Computed values

When SnSTe (space group Pmna) is calculated with HSE06 hybrid DFT (remark: doubtful: it includes the strain energy of another functional's geometry), the ΔE_f is -0.2 eV per atom. When Mg2Zn5STe6 (space group Cm) is calculated with HSE06 hybrid DFT, the ΔE_f is -0.8 eV per atom. When Pt3PdS8 (space group R-3m) is calculated with r²SCAN+D3(BJ), the ΔE_f is -0.4 eV per atom. When Ir₃Pd₅ (space group P4/mmm) is calculated with HSE06 hybrid DFT (remark: doubtful: it includes the strain energy of another functional's geometry), the ΔE_f is 0.2 eV per atom. When Lu₃PdNi₂ (space group P4/mmm) is calculated with DFT (PBEsol), the ΔE_f is -0.6 eV per atom. We ran r2SCAN meta-GGA on La₆P₃As₂Bi (space group C2/m) and found that its ΔE_f is -1.7 eV per atom. When Sc2MoS (space group R-3m) is calculated with DFT (PBEsol), the ΔE_f is -0.7 eV per atom. When Nb₂Ru₅Co (space group Pmmm) is calculated with DFT (PBEsol), the ΔE_f is -0.1 eV per atom. When Ru₇Al₃ (space group C2/m) is calculated with DFT (PBEsol), the ΔE_f is -0.2 eV per atom. We ran DFT (PBEsol) on Ag₂S₃ (space group Fdd2) and found that its ΔE_f is 0.0 eV per atom. When VPt (space group P4/nmm) is calculated with RPA@PBEsol (remark: doubtful: it includes the strain energy of another functional's geometry), the ΔE_f is -0.5 eV per atom. When Sr2ScBiO6 (space group Fm-3m) is calculated with r2SCAN meta-GGA, the ΔE_f is -2.7 eV per atom. When Sc₃As₂Se (space group P3̄m1) is calculated with PET-MAD-S 1.6 (machine-learned potential), the ΔE_f is -1.7 eV per atom. When TaZrW₂C₄ (space group P2/m) is calculated with OFR2 (remark: doubtful: it includes the strain energy of another functional's geometry), the ΔE_f is -0.4 eV per atom. When Zr₂GeP₃ (space group P4̄m2) is calculated with PET-MAD-S 1.6 (machine-learned potential), the ΔE_f is -1.0 eV per atom. We ran DFT (PBEsol) on ScCoF₆ (space group R3̄) and found that its ΔE_f is -2.8 eV per atom. When Ti₃VAl₂N₂ (space group P3̄m1) (0% unlike-species pairs, P3̄m1 ordering) is calculated with MACE-MPA-0 (machine-learned potential), the ΔE_f is -1.1 eV per atom. When Zr₃Ti₃Sn₂Ga (space group P6̄2m) is calculated with DFT (PBEsol), the ΔE_f is -0.5 eV per atom. When BaSr₂O₃ (space group C2/m) is calculated with optPBE-vdW (remark: doubtful: it includes the strain energy of another functional's geometry), the ΔE_f is -2.9 eV per atom. We ran PBE+U on Eu2Ta2O7 (space group Cmcm) and found that its ΔE_f is -3.5 eV per atom. We ran HSE06 hybrid DFT on SrCa₄Mg (space group P4/mmm) and found that its ΔE_f is 0.0 eV per atom. We ran r2SCAN meta-GGA on PbSe₂ (space group Pbcn) and found that its ΔE_f is -0.3 eV per atom. When SnPtS4 (space group I41md) is calculated with PET-MAD-S 1.6 (machine-learned potential), the ΔE_f is -0.2 eV per atom. When K₂SrPbI₆ (space group Fm3̄m) is calculated with MS-B86bl (remark: doubtful: it includes the strain energy of another functional's geometry), the ΔE_f is -1.3 eV per atom.